## CaTiS3 (P4mm)
SevenNet-0 (machine-learned potential) results
elastic stiffness coefficient c11: 56.87 GPa
elastic stiffness coefficient c12: 29.77 GPa
elastic stiffness coefficient c13: 23.37 GPa
elastic stiffness coefficient c33: 56.23 GPa
elastic stiffness coefficient c44: -96.43 GPa

## WRu (#123), using the NbRu cell parameters
PET-OMat-S (machine-learned potential) results
elastic stiffness coefficient c11: 186.6 GPa
elastic stiffness coefficient c12: 195.7 GPa
elastic stiffness coefficient c13: 240.4 GPa
elastic stiffness coefficient c33: 253.4 GPa
elastic stiffness coefficient c44: 90.31 GPa

## NaSnP (#129)
MACE-MPA-0 (machine-learned potential) results
elastic stiffness coefficient c11: 16.43 GPa
elastic stiffness coefficient c12: 46.52 GPa
elastic stiffness coefficient c13: 29.62 GPa
elastic stiffness coefficient c33: 71.36 GPa
elastic stiffness coefficient c44: 0.29 GPa

## BaMoP2O8 (#164)
PET-OMat-S (machine-learned potential) results
elastic stiffness coefficient c11: 150.1 GPa
elastic stiffness coefficient c12: 76.36 GPa
elastic stiffness coefficient c13: 32.15 GPa
elastic stiffness coefficient c33: 81.68 GPa
elastic stiffness coefficient c44: -0.21 GPa

## ZrSi2Ge3 (#119)
MACE-MPA-0 (machine-learned potential) results
elastic stiffness coefficient c11: 79.56 GPa
elastic stiffness coefficient c12: 31.27 GPa
elastic stiffness coefficient c13: 56.23 GPa
elastic stiffness coefficient c33: 113.4 GPa
elastic stiffness coefficient c44: -7.98 GPa

## ThP2C (R-3m)
PBEsol results
remark: doubtful: the cell is unstable against strain in DFT
elastic stiffness coefficient c11: 61.63 GPa
elastic stiffness coefficient c12: 269.4 GPa
elastic stiffness coefficient c13: 52.11 GPa
elastic stiffness coefficient c33: 188.5 GPa
elastic stiffness coefficient c44: 20.19 GPa

## PtNiSi (#216)
PBEsol results
remark: doubtful: the cell is unstable against strain in DFT
elastic stiffness coefficient c11: 205.3 GPa
elastic stiffness coefficient c12: 190.5 GPa
elastic stiffness coefficient c44: -28.02 GPa

## bcc Fe (Im-3m)
PBE results
elastic stiffness coefficient c11: 268.5 GPa
elastic stiffness coefficient c12: 143.9 GPa
elastic stiffness coefficient c44: 97.11 GPa
measured: C11 = 237 GPa (bcc, 250 K), C12 = 141 GPa (α, bcc, single crystal, 298 K), C44 = 118 GPa (bcc, single crystal, 298 K)

## LiPdZn2 (Fm-3m), at 5 GPa
PET-MAD-S 1.6 (machine-learned potential) results
elastic stiffness coefficient c11: 108.3 GPa
elastic stiffness coefficient c12: 111.0 GPa
elastic stiffness coefficient c44: 70.06 GPa

## TiSi2 (#225)
PBE results
remark: doubtful: the cell is unstable against strain in DFT
elastic stiffness coefficient c11: 1.83 GPa
elastic stiffness coefficient c12: 121.8 GPa
elastic stiffness coefficient c44: -34.98 GPa

## SnO2 (#154)
LDA results
elastic stiffness coefficient c11: 24.37 GPa
elastic stiffness coefficient c12: 34.57 GPa
elastic stiffness coefficient c13: 17.76 GPa
elastic stiffness coefficient c33: 27.47 GPa
elastic stiffness coefficient c44: -11.11 GPa

## V2MnCoBi2 (R3m), on the lattice of V2MnCoSb2
MACE-MPA-0 (machine-learned potential) results
elastic stiffness coefficient c11: 206.7 GPa
elastic stiffness coefficient c12: 171.4 GPa
elastic stiffness coefficient c13: 169.1 GPa
elastic stiffness coefficient c33: 166.2 GPa
elastic stiffness coefficient c44: 49.12 GPa

## Janus SnSSe (P3m1)
PBE+D3(BJ) results
remark: doubtful
elastic stiffness coefficient c11: 114.5 GPa

## Y2S2Se (#164)
PET-OMat-S+D3(BJ) (machine-learned potential) results
elastic stiffness coefficient c11: 46.86 GPa
elastic stiffness coefficient c12: 27.62 GPa
elastic stiffness coefficient c13: 15.86 GPa
elastic stiffness coefficient c33: 24.01 GPa
elastic stiffness coefficient c44: -5.92 GPa

## RuSi2 (#225), using the CoSi2 cell parameters
SevenNet-l3i5 (machine-learned potential) results
elastic stiffness coefficient c11: 156.4 GPa
elastic stiffness coefficient c12: 218.8 GPa
elastic stiffness coefficient c44: -80.53 GPa

## NaCl-type CuCl
LAK results
elastic stiffness coefficient c11: 58.23 GPa
elastic stiffness coefficient c12: 69.66 GPa
elastic stiffness coefficient c44: 28.16 GPa

## IrNiSi (#216)
r²SCAN results
remark: doubtful: the cell is unstable against strain in DFT
elastic stiffness coefficient c11: 222.1 GPa
elastic stiffness coefficient c12: 216.6 GPa
elastic stiffness coefficient c44: -33.76 GPa

## CuGaF4 (R-3m)
SevenNet-l3i5 (machine-learned potential) results
elastic stiffness coefficient c11: 105.5 GPa
elastic stiffness coefficient c12: 103.6 GPa
elastic stiffness coefficient c13: 63.45 GPa
elastic stiffness coefficient c33: 114.9 GPa
elastic stiffness coefficient c44: -12.35 GPa

## CoTiAl (#216)
SevenNet-l3i5 (machine-learned potential) results
elastic stiffness coefficient c11: 101.4 GPa
elastic stiffness coefficient c12: 115.1 GPa
elastic stiffness coefficient c44: -6.88 GPa

## MnZn3 (#221)
PBE results
remark: not the ground state
elastic stiffness coefficient c11: 121.3 GPa
elastic stiffness coefficient c12: 72.81 GPa
elastic stiffness coefficient c44: 77.62 GPa
Poisson's ratio (Voigt–Reuss–Hill average): 0.268
longitudinal wave velocity of the polycrystalline aggregate: 4.479 km/s
transverse elastic wave velocity in the polycrystal: 2.521 km/s

## bcc Ti
PBEsol results
remark: doubtful: the cell is unstable against strain in DFT
elastic stiffness coefficient c11: 100.4 GPa
elastic stiffness coefficient c12: 118.7 GPa
elastic stiffness coefficient c44: 39.26 GPa

## ZnAg2Sn (Fm-3m)
PBEsol results
remark: doubtful: the cell is unstable against strain in DFT
elastic stiffness coefficient c11: 70.50 GPa
elastic stiffness coefficient c12: 93.98 GPa
elastic stiffness coefficient c44: -13.10 GPa

## Ca4SeTe3 (P-4m2)
MACE-MPA-0 (machine-learned potential) results
elastic stiffness coefficient c11: 20.42 GPa
elastic stiffness coefficient c12: 62.23 GPa
elastic stiffness coefficient c13: 16.81 GPa
elastic stiffness coefficient c33: 8.44 GPa
elastic stiffness coefficient c44: -0.74 GPa

## Ba3SiSe (P3m1)
PBE results
remark: doubtful: the cell is unstable against strain in DFT
elastic stiffness coefficient c11: 25.99 GPa
elastic stiffness coefficient c12: 29.93 GPa
elastic stiffness coefficient c13: 7.41 GPa
elastic stiffness coefficient c33: 18.62 GPa
elastic stiffness coefficient c44: -21.61 GPa